| Formula | Symmetry | System | Method | Result |
|---|---|---|---|---|
| PdCs4Te2Cl2 | Cmmm, #65 | interstitial H atom (H_i) | the study of a defect (r2SCAN+rVV10, against HSE06's band edges) | E_form (mid-gap Fermi level, growth conditions favoring the defect) 1.71 eV |
| ScSCl | Pmmn | Zn on Sc's site | the study of a defect (r2SCAN+rVV10, against HSE06's band edges) | E_form (mid-gap Fermi level, growth conditions favoring the defect) 1.14 eV |
| Cu3AuGaAl3O8 | R-3m | N on O's site | the study of a defect (r2SCAN, against HSE06's band edges) | E_form (mid-gap Fermi level, growth conditions favoring the defect) 3.20 eV |
| B2AsP | P3m1, #156 | interstitial H atom (H_i) | the study of a defect (r2SCAN+rVV10, against HSE06's band edges) | E_form (mid-gap Fermi level, growth conditions favoring the defect) 2.91 eV |
| Ga5Al4SbAs6P2 | Imm2 | interstitial H | the study of a defect (r2SCAN, against HSE06's band edges) | E_form (mid-gap Fermi level, growth conditions favoring the defect) 1.28 eV |
| CsNaLiAlO3 | Cc | Na vacancy | the study of a defect (r2SCAN, against HSE06's band edges, with one trapped carrier's self-interaction removed) | E_form (mid-gap Fermi level, growth conditions favoring the defect) -0.05 eV |
| Se4S | P3221 | interstitial H | the study of a defect (r2SCAN+rVV10, against HSE06's band edges) | E_form (mid-gap Fermi level, growth conditions favoring the defect) 1.63 eV |
| magnesium zinc oxide (Mg4ZnO5) | C2/m, #12 | interstitial F atom (F_i) | the study of a defect (r2SCAN, against HSE06's band edges) | E_form (mid-gap Fermi level, growth conditions favoring the defect) 4.69 eV; E_f(F_i) at E_F = E_VBM + E_g/2 with μ_F at its elemental value 1.36 eV |